According to DFT-PBE, Cu2O in Pn-3m (+4.5% shear strain between [001] and [110]) has a lowest optical phonon at the zone centre (negative if imaginary) of 68.60 cm⁻¹.

According to PET-MAD-S 1.6 (machine-learned potential), SnZnGe2N4 in Cm, monoclinic has a lowest optical phonon at the zone centre (negative if imaginary) of -57.16 cm⁻¹.

According to DFT (LDA), rock salt titanium mononitride in Fm-3m, cubic (+1% uniaxial strain along [001]) has a lowest optical phonon at the zone centre (negative if imaginary) of 520.3 cm⁻¹.

At the DFT-PBEsol level, 2H-aluminum nitride (-2% biaxial strain in the (0001) plane) shows a lowest optical phonon at the zone centre (negative if imaginary) of 226.5 cm⁻¹ and a mean electronic relative permittivity of 4.527. Experiment gives unstrained AlN (P63mc) an electronic permittivity of 4.6.

According to PET-OMat-S (machine-learned potential), LuTlSe2 in R-3m, rhombohedral has a lowest optical phonon at the zone centre (negative if imaginary) of 37.27 cm⁻¹.

At the GFN1-xTB (tight binding) level, anti-rutile dititanium nitride (+3% uniaxial strain along [100]) shows a lowest optical phonon at the zone centre (negative if imaginary) of 140.2 cm⁻¹.

At the DFT-PBEsol level, Al3Sn in I4/mmm shows a lowest optical phonon at the zone centre (negative if imaginary) of 118.3 cm⁻¹.

At the PET-MAD-S 1.6 (machine-learned potential) level, Al2AsSb in P3m1 shows a lowest optical phonon at the zone centre (negative if imaginary) of 63.15 cm⁻¹.

At the MACE-MPA-0 (machine-learned potential) level, Pb3SnRu2O9 in P4/mmm, tetragonal shows a lowest optical phonon at the zone centre (negative if imaginary) of -81.85 cm⁻¹.

At the PET-OMat-S (machine-learned potential) level, CaSi6 in Cmcm, orthorhombic shows a lowest optical phonon at the zone centre (negative if imaginary) of 49.23 cm⁻¹.

At the PET-MAD-S 1.6 (machine-learned potential) level, a sheet of SnSSe (-0.8% biaxial strain in its plane) shows a lowest optical phonon at the zone centre (negative if imaginary) of 134.6 cm⁻¹.

At the SevenNet-l3i5+D3(BJ) (machine-learned potential) level, In2AlN3 in Imm2, orthorhombic (-2.4% uniaxial strain along [001]) shows a lowest optical phonon at the zone centre (negative if imaginary) of 110.0 cm⁻¹.

According to SevenNet-0 (machine-learned potential), TiAgAl2 in P4/mmm, tetragonal (at 6 GPa) has a lowest optical phonon at the zone centre (negative if imaginary) of 112.5 cm⁻¹.

According to MACE-MPA-0 (machine-learned potential), TaMn2B6 in P6/mmm, hexagonal has a lowest optical phonon at the zone centre (negative if imaginary) of 106.1 cm⁻¹.

According to DFT-r2SCAN, CaCuP in P6_3/mmc, hexagonal (+1.5% uniaxial strain along [0001]) has a lowest optical phonon at the zone centre (negative if imaginary) of 98.35 cm⁻¹.

According to DFT-PBEsol, SnPbSe2 in R-3m (-1.2% biaxial strain in the (10-10) plane) has a lowest optical phonon at the zone centre (negative if imaginary) of 44.57 cm⁻¹.